Calculated properties

According to rev-vdW-DF2, Hf3 S5 Te1 in P31m, no. 157 has a hole effective mass (harmonic mean over directions) of 0.359 m_0, a Voigt–Reuss–Hill shear modulus of 23.18 GPa, an E_VRH of 56.12 GPa, an elastic stiffness c11 of 124.4 GPa and an elastic stiffness c12 of 23.11 GPa.
According to rVV10, C6H6BFO2 in P21/c (+2% biaxial strain in the (010) plane, other dimensions held) (remark: doubtful) has a hole effective mass (harmonic mean over directions) of 3.994 m_0.
At the HSE06+D3(BJ) level, C2 N2 O6 S2 in C2/c, no. 15 (remark: doubtful) shows a hole effective mass (harmonic mean over directions) of 7.537 m_0.
According to LMBJ, Ba1 F1 Na1 Te1 in P4/nmm, no. 129 (remark: doubtful) has a hole effective mass (harmonic mean over directions) of 1.047 m_0.
At the r²SCAN+D3(BJ) level, O3 Pb1 Ru1 in P2_1/m, no. 11 (2 GPa) shows a hole effective mass (harmonic mean over directions) of 0.561 m_0.
According to LDA, CH2As4 in P1, no. 1 has a hole effective mass (harmonic mean over directions) of 0.931 m_0.
According to r²SCAN+D3(BJ), Hf3 Pt1 S2 Se6 in P2/m, no. 10 has a hole effective mass (harmonic mean over directions) of 0.270 m_0.
According to rVV10, ScOI in C2/m has a hole effective mass (harmonic mean over directions) of 0.713 m_0.
According to r²SCAN, Cd1 O3 Zr1 in Pnma, no. 62 (remark: doubtful) has a hole effective mass (harmonic mean over directions) of 4.571 m_0.
According to r²SCAN, Cs2NaLi2Br5 in P1 has a hole effective mass (harmonic mean over directions) of 1.976 m_0.
At the r²SCAN level, brownmillerite Ba2In2O5 (+1% uniaxial deformation along [010]) (remark: doubtful) shows a hole effective mass (harmonic mean over directions) of 0.738 m_0.
At the r²SCAN+rVV10 level, Mo2 Re1 S8 V1 in Imm2, no. 44 shows a hole effective mass (harmonic mean over directions) of 0.828 m_0.
At the r²SCAN+D3(BJ) level, C9H9ClO3 in P21 (at 0.5 GPa) shows a hole effective mass (harmonic mean over directions) of 2.423 m_0.
At the PBEsol level, monoclinic Y2O3 in C2/m (remark: doubtful) shows a hole effective mass (harmonic mean over directions) of 1.275 m_0.
According to r²SCAN, Br2 Ga1 I1 in C2/m, no. 12 (6 GPa) has a hole effective mass (harmonic mean over directions) of 1.048 m_0.
According to HSE06+D3, C16H28CuN2O2 in C2/c, no. 15 ((100) biaxial strain, ε = -2.25%) (remark: doubtful) has a hole effective mass (harmonic mean over directions) of 6.024 m_0.